When In3BP3As [Amm2] is calculated with PBEsol, the incompressibility is 73 GPa.
We ran PET-OMat-S (machine-learned potential) on cubic Ti$_6$GaSb [No. 200] and found that its incompressibility is 106 GPa.
We ran MACE-MPA-0 (machine-learned potential) on orthorhombic VNbC$_2$ [No. 25] and found that its incompressibility is 322 GPa.
We ran PBEsol on orthorhombic ZrZnInAl [No. 47] and found that its incompressibility is 105 GPa.
We ran Stillinger-Weber (force field) on orthorhombic Cd$_6$S$_5$Se [No. 25] and found that its incompressibility is 60 GPa.
When HgSnAs2 [I-42d] is calculated with PBEsol, the incompressibility is 55 GPa.
When orthorhombic TiAgInSn [No. 47] is calculated with PET-OMAD-S (machine-learned potential), the incompressibility is 91 GPa.
When trigonal KHf$_2$N$_3$ [No. 164] is calculated with PBEsol, the incompressibility is 143 GPa.
We ran PBEsol on orthorhombic WMoSiN [No. 25] and found that its incompressibility is 269 GPa.
When monoclinic ordered InAs$_{0.2}$Sb$_{0.8}$ [No. 8] is calculated with PET-MAD-S 1.6+D3(BJ) (machine-learned potential), the incompressibility is 47 GPa.
When monoclinic Al$_4$AsSbBi$_2$ [No. 10] is calculated with PBEsol, the incompressibility is 64 GPa.
We ran PET-OMAD-S (machine-learned potential) on triclinic Rb₂Sb₂STeSe₂ [P1] and found that its incompressibility is 13 GPa.
We ran PBEsol on orthorhombic Y$_2$PtAu [No. 38] and found that its incompressibility is 103 GPa.
We ran PET-OMAD-S (machine-learned potential) on orthorhombic SrCaCu$_4$Si$_4$ [No. 65] and found that its incompressibility is 88 GPa.
We ran MACE-MPA-0 (machine-learned potential) on tetragonal LaRhNiP$_2$ [No. 119] and found that its incompressibility is 117 GPa.
We ran PET-OMat-S (machine-learned potential) on CaLaZn4 [Imm2] and found that its incompressibility is 48 GPa.
We ran PBEsol on tetragonal AgCd$_2$AlS$_4$ [No. 121] and found that its incompressibility is 67 GPa.
We ran MACE-MPA-0 (machine-learned potential) on orthorhombic HfNb$_2$Mo$_3$ [No. 65] and found that its incompressibility is 227 GPa.
We ran PBEsol on Al3NPAs [P3m1] and found that its incompressibility is 94 GPa.
When tetragonal Fe$_2$Co$_3$Ni [No. 99] is calculated with PBEsol, the incompressibility is 218 GPa.
When hexagonal Ta$_2$ZrN$_3$ [No. 190] is calculated with PET-OMat-S (machine-learned potential), the incompressibility is 266 GPa.
When monoclinic Eu$_4$O$_4$SeS [No. 12] is calculated with SevenNet-l3i5 (machine-learned potential), the incompressibility is 70 GPa.
We ran LDA on cubic ordered Na$_{0.25}$Li$_{0.75}$Br [No. 221] and found that its incompressibility is 31 GPa.
We ran AM05 on cubic Co$_3$Pt [No. 221] and found that its incompressibility is 237 GPa.
We ran PET-OMAD-S+D3(BJ) (machine-learned potential) on triclinic Cs$_3$RbPd$_2$Te$_2$Se$_2$ [No. 1] and found that its incompressibility is 29 GPa.
When monoclinic AgBi$_3$O$_6$ [No. 10] is calculated with MACE-MPA-0 (machine-learned potential), the incompressibility is 80 GPa.
We ran PET-OMat-S (machine-learned potential) on Al4P3As [P-4m2] and found that its incompressibility is 78 GPa.
When Ti5WC3 [P3m1] is calculated with MACE-MPA-0 (machine-learned potential), the incompressibility is 170 GPa.
We ran MACE-MPA-0 (machine-learned potential) on monoclinic Sc$_2$SnGeO$_7$ [No. 8] and found that its incompressibility is 117 GPa.
We ran PET-OMAD-S (machine-learned potential) on tetragonal CdZr$_2$Au$_3$ [No. 123] and found that its incompressibility is 118 GPa.
We ran PBEsol on RhGe2 [Pnnm] and found that its incompressibility is 139 GPa.
When monoclinic Cu$_2$ZnSnS$_2$TeSe [No. 8] is calculated with PBEsol, the incompressibility is 68 GPa.